Calculated properties

layered hexagonal phase of AlN containing magnesium at 8.33% and zirconium at 8.33% of the cation sites, constrained to stay flat, epitaxially strained to the (0001) plane of the wurtzite phase at -1% biaxial strain, single Al40Mg4Zr4N48 SQS by GGA-PBEsol (remark: not checked against measurements) => energy relative to the wz film 358.4 meV per formula unit
Si, Zn(Si)-Zn(Si) associate, overall spin moment 2 μB when the defect charge is 0, 1 μB when it is -1 by r²SCAN (remark: the spin is unsure; a lower electronic state was found; such energies were too low in their lab check) => classical (Franck-Condon) emission energy for radiative electron capture at charge 0 0.60 eV, vertical photoionisation energy for electron release from charge state -1 0.65 eV, vertical emission energy for recombination of a valence band hole with the defect in charge state -1 0.12 eV, E_opt (vertical), hole photoionization to the valence band from charge 0 0.18 eV
amorphous SiOCN (hydrogen content 11 at.%, cell composition Si40O40N18C10H14), reaction Si-O + HCl → Si-Cl + H-O of one molecule with one Si-O bond, for one representative 1.62 Å Si–O bond, attacked Si coordinated by 3 O and 1 N, leaving O by 2 Si, Si–O–Si angle 120° by r2SCAN+rVV10 (remark: the glass is a bond-switching model) => ΔE_ZPE (free gas + empty glass → pre-reactive complex) 0.06 eV
polar orthorhombic HfO2 in Pca2_1, #29, Zr(Hf)-N(O) associate, charge 0, spin 1/2, on the O site with 3 Hf at a mean 2.10 Å, about C1 symmetry, nucleus: O with 4 Hf at 2.12 to 2.26 Å, 2.8 Å from the atom with the most spin by r2SCAN on HSE06 geometries (remark: the electron may be partly the host's own; in a test radical the isotropic part was over 25% off the all-electron value) => isotropic ¹⁷O HFCC -9.98 MHz, ¹⁷O anisotropic hfi parameter (A∥ − a)/2 -4.74 MHz
bare rutile SnO2(110), reaction Hf(NMe2)4 → Hf(NMe2)3* + NMe2* (dissociative adsorption), 1.29 nm² cell by r2SCAN+rVV10 (remark: an electron probably moves on adsorption; charge probably enters the slab's conduction band, so it's sensitive to the k-mesh and method; its electronic state is in doubt; sensitive to the slab's thickness; the saddle covers only a later part of the step; the surface has already gained unpaired spins) => ZPE contribution to the surface reaction barrier Ea, referenced to the adsorbed reactant -0.02 eV
α-cristobalite SiO2(101) with 4.9 single silanols per nm², band of the Hf-O stretch of OH bonded to Hf (one mode per cell) at the reacting site before the step Hf-O-H* + Hf(NMe2)4 → Hf-O-Hf(NMe2)3* + HNMe2 (earlier: HfCl4 binds at O-H and loses Cl as HCl, then H2O replaces the grafted group's Cl with OH, releasing HCl (three times)), 1.6 nm² cell by rev-vdW-DF2 (remark: not checked against measurements; less sure, as it couples to atoms that were held) => infrared intensity per cell for polarization perpendicular to the surface 96 km/mol
post-reactive complex in the gas-phase reaction of Hf(CH3O)4 with CH3SH to give Hf(CH3O)3(CH3S) and CH3OH, total electron spin 0 by ωB97X-D3(BJ) => S_rel (298 K, 1 bar, separated reactants as zero) -156.9 J/(mol K), net Hirshfeld charge on the first reactant moiety 0.05 e
amorphous In-Ga oxide (In:Ga = 1:1), Ga atom (bonded to 4 O; 3.45 Å from the defect) at an O vacancy (charge +2; the missing O was bonded to 1 In and 2 Ga; nearest metals In at 2.4 Å, Ga at 2.9 Å, In at 3.3 Å, Ga at 3.4 Å and Ga at 3.5 Å) by r²SCAN (remark: such values missed their lab check; a learned potential made the glass; includes a lasting rearrangement of the glass) => gallium-71 quadrupolar coupling C_Q 11.1 MHz, electric field gradient asymmetry parameter 0.06
clean (0001) surface of ruthenium, band of the symmetric stretch of H bonded to Ru and Si (mixed with the antisymmetric stretch of H bonded to Ru and Si; 2 modes per cell) at the reacting site after the step SiH3(NiPr2) → SiH3* + NiPr2*, 1.0 nm² surface cell by GGA-PBEsol (remark: such values missed their lab check in r2SCAN+rVV10; the product may have lower forms) => harmonic vibrational frequency (intensity-weighted average) 1728 cm^-1
the gas-phase dissociation InMe3(NHMe2) → InMe3 + HNMe2 by CCSD(T)//ωB97X-D3(BJ) (remark: not checked against measurements) => energy required to break the bond at T = 0 K 0.86 eV
clean α-Al2O3(1-102) surface, ordered monolayer of the phosphonic acid C8H19O3P (R-PO(OH)2 → RPO3H* + H*, R = octyl, H* on a surface anion), Γ = 2.74 molecules nm⁻², 2/cell by rev-vdW-DF2 (remark: not checked against measurements; protons moved, so the layer isn't quite the equation's product) => per-molecule reaction energy ΔEr (from the uncoated surface and gaseous reactant, ΔEr < 0 favorable) -4.52 eV, grafting energy per unit area from the vapour onto the ungrafted surface (negative = favourable) -12.4 eV/nm²
an extra Na atom in amorphous GeS2, Fermi level at mid-gap by PBEsol on r2SCAN geometries (remark: not checked against measurements; a learned potential made the glass; the cell was lower at charge 0, which isn't counted; the guest binds to a flaw of the glass in some cells) => lowest-energy charge state 1 e
missing oxygen atom with 2 added hydrogen atoms near the GaN(0001)/Al2O3 interface, interface 1 between GaN (Ga face, (0001)) and amorphous Al2O3, 2.7 Å into the Al2O3 by r²SCAN (remark: one site in one model; includes a wider rearrangement of the stack; a lower structure may be missing; the passivant doesn't stay bonded at the defect; not checked against measurements) => binding energy (positive if bound) relative to 2 separate atoms of interstitial H 5.1 Å into the amorphous Al2O3 (Fermi level at the VBM of GaN) -4.02 eV
ordered Hf0.5Zr0.5O2 in Pc, #7, Vac(O)-La(Hf) associate, ordered alloy, lowest-energy configuration for each charge state by HSE (remark: not checked against measurements) => (0/-1) thermodynamic transition level above the valence band edge 4.54 eV, pressure derivative of the (0/-1) level position above the valence-band maximum 7 meV/GPa, d(EC − ET)/dp, 0/-1 level 4 meV/GPa
the aqueous cleavage of the Ge-H bond of GeH2(SiH3)-H (a cluster model of SiGe) by F⁻, 3 further explicit waters, etchant at 1 mol/L, direct path with no adduct by LC-ωPBE-D3(BJ)/SMD//B3LYP-D4 (remark: this method missed its lab check; ωB97M-V's barriers for Ge and SiGe are far above those from measured etch rates) => lg(k/s⁻¹) per bond from Eyring theory at 25 °C and c(etchant) = 1 mol/L -17.8
amorphous InGaZnO_x (In/Ga/Zn molar ratio 2/1/3), 24 In atoms, defect-free, melt-quenched sample 5 by r²SCAN (remark: not checked against measurements; a learned potential made the glass) => one-sigma scatter of initial-state 1s BE shifts among In atoms 0.26 eV, minimum minus mean In 1s binding energy in the initial-state approximation -0.50 eV, maximum initial-state In 1s binding-energy shift relative to the mean over these atoms 0.74 eV